GGA-PBEsol gives Ba2UPbO6 (Fm-3m) a computed direct gap Eg,dir of 1.089 eV.